According to r²SCAN+rVV10, the InP(110)-supported Cu_5 cluster (bare support) (lowest form found, unreacted with the surface) (remark: this method missed its lab check; may include a change of the surface itself; an atom lies within the surface; includes a change of depth between the clusters; rests on an intact structure that is metastable against reacting with the surface) has an energy required to break up into separate 3- and 2-atom clusters on the surface of 0.37 eV.